## LuAgGe [P-62m]
DFT-r2SCAN results
volume: 19.6 Å³/atom

## Ba2Ir3O8 [C2/m, no. 12]
DFT-r2SCAN results
volume: 15.2 Å³/atom

## CuMn2(PO4)3 [P-1]
r²SCAN+U results
volume: 11.5 Å³/atom

## Mg4ZnS5 [R3m, no. 160]
DFT-HSE06 results
volume: 22.2 Å³/atom

## ScIn [P4/mmm, no. 123]
DFT-r2SCAN results
volume: 22.3 Å³/atom

## Fe3Ga2Si4 [Cmcm, no. 63]
DFT-r2SCAN results
volume: 12.3 Å³/atom

## Sr2MgH6 [P-3m1, no. 164]
r²SCAN+rVV10 results
volume: 11.9 Å³/atom

## barium copper sulfur fluoride (BaCuSF) [P4/nmm, no. 129]
DFT-r2SCAN results
volume: 19.0 Å³/atom